Calculated properties

We ran r2SCAN+rVV10 on trigonal Nb₂VTe₄Se₂ (space group P3m1) and found that its nearest-neighbour V–Se distance is 2.57 Å and its nearest-neighbour Nb–Te distance is 2.79 Å.